First-principles data

When V solute atom at the [001] symmetric tilt Σ5 (310) grain boundary in face-centred cubic Cu (one segregated atom for every 0.81 nm² of boundary) is calculated with r2SCAN (remark: this method missed its lab check), the segregation energy from a substitutional site in bulk Cu (negative if bound) (most stable site) is -0.65 eV.